With HSE06@PBE, we obtain for the (010) face of GeSi₇ (Cmm2, No. 35) (H-passivated thin film, t = 14.2 Å) an electron affinity of 3.69 eV.
With PBE+D3(BJ), we obtain for tungsten hafnium selenide (WHf₃Se₈) (Pmm2, No. 25) a density of states within about 0.4 eV of the Fermi level of 0.421 states/eV per atom.